{"formula": "Ir2ZnAl", "case": "(110) film, about 13 Å thick", "xc": "HISS", "theoretical energy band gap [eV]": 0.00}
{"formula": "Co2VNbGe2", "sg": "No. 6", "case": "neutral Nb_V (site 2 of 4), 48-atom supercell, referenced to the pure elements", "xc": "r2SCAN", "E_f [eV]": -0.42}
{"formula": "PdTiZr", "sg": "No. 107", "xc": "MACE-MPA-0 (machine-learned potential)", "remark": "without LO-TO splitting", "highest phonon wavenumber at q = 0 (without LO–TO splitting) [1/cm]": 249}
{"formula": "Rh2ZnIn2", "sg": "P4/mbm", "xc": "HSE06", "theoretical energy band gap [eV]": 0.00}
{"formula": "InAgTi(100)", "sg": "No. 12", "case": "slab thickness = 14.3 Å", "xc": "PBEsol+SOC", "near-Fermi-level density of states (DOS, window half-width ≈ 0.2 eV) [states/eV per atom]": 0.850, "maximum local spin moment [Bohr magnetons]": 0.714, "maximum absolute site-resolved orbital moment m_orb [Bohr magnetons]": 0.008}
{"formula": "Nb2ZrMgO8", "sg": "No. 3", "case": "neutral v_O (site 3 of 4), 48-atom simulation cell", "xc": "HSE06", "average outward displacement of the defect's nearest neighbors [Å]": 0.288, "max. displacement of host atoms [Å]": 0.346}
{"formula": "Ga4AgAu3Ba2", "sg": "No. 115", "case": "neutral Ga_Au (5-fold site), 30-atom simulation cell", "xc": "r2SCAN", "near-Fermi-level density of states (DOS, window half-width ≈ 0.4 eV) [states/eV per atom]": 0.490}
{"formula": "RaB2SnO6", "sg": "No. 148", "case": "Zr_Sn, substitution level 1/7", "xc": "HSE06", "a-axis lattice constant [Å]": 5.090, "c lattice constant [Å]": 17.92, "average nearest-neighbor distance at the 6-coordinate dopant site [Å]": 2.081, "atomic volume change ΔΩ/Ω0 [%]": 0.191}
{"formula": "Al4Ir5Hf(110)", "sg": "No. 123", "case": "slab thickness = 4.2 Å", "xc": "HSE06", "remark": "doubtful: it includes the strain energy of another functional's geometry", "specific surface energy [J/m^2]": 2.52}
{"formula": "Ag4HfSc", "sg": "No. 123", "case": "neutral v_Sc, 24-atom supercell, referenced to the pure elements", "xc": "r2SCAN+rVV10", "remark": "doubtful: it includes the strain energy of another functional's geometry", "E_f [eV]": 2.81}
{"formula": "Pd3Ti2Te8Se2", "sg": "No. 156", "case": "Nb_Ti (next to 3 Se and 3 Te), substitution level 1/6", "xc": "r2SCAN+SOC", "remark": "doubtful: it includes the strain energy of another functional's geometry", "substitutional energy [eV]": 1.33}
{"formula": "AlInCu2Te4", "sg": "No. 121", "xc": "LDA", "atomic volume [A^3/atom]": 27.5}